{"compound": "TaS2", "space_group": "R-3m", "system": "(0001)-plane biaxial strain: -1%", "method": "PBE+D3(BJ)", "lattice strain Δd/d_0 of the (0001) planes [%]": 0.377}
{"compound": "HfZr2TiO8", "space_group": "I-4", "system": "uniaxial strain ε = +1% along [001]", "method": "PET-OMat-S (machine-learned potential)", "elastic strain energy [meV/atom]": 0.860, "uniaxial stress σ (positive in tension) [GPa]": 2.360}
{"compound": "BaSrNiAsO6", "space_group": "F-43m", "system": "+1% uniaxial strain along [001]", "method": "PBEsol", "elastic strain energy [meV/atom]": 0.621, "uniaxial stress σ (positive in tension) [GPa]": 1.821}
{"compound": "MgCdZnO3", "space_group": "Cm", "system": "+2% uniaxial strain along [001]", "method": "LDA", "average volume per atom [A^3/atom]": 12.9}